PBEsol run on MnFe2Co2Ni7 in Amm2, -3.6% (001) biaxial strain, out-of-plane dimension fixed finished: average distance from each atom to its closest neighbor = 2.359 Å, shortest Fe–neighbor distance in the first coordination shell = 2.363 Å, longest Fe bond length in the first coordination shell = 2.469 Å
PBEsol run on ZrSiO4 in P2_1, in the ZrTiO4 lattice finished: average distance from each atom to its closest neighbor = 1.792 Å, ⟨d⟩ from the Si site to its 7 NNs = 2.106 Å
PBE run on Pb2SeTe in R-3m, +1% biaxial strain in the (0001) plane, other dimensions held finished: average distance from each atom to its closest neighbor = 3.178 Å, shortest Se–neighbor distance in the first coordination shell = 3.145 Å, longest Se bond length in the first coordination shell = 3.145 Å
PBEsol run on Sc3GaC in Pm-3m, on the lattice of Sc3SnC finished: average distance from each atom to its closest neighbor = 2.425 Å, ⟨d⟩ from the Ga site to its 12 NNs = 3.168 Å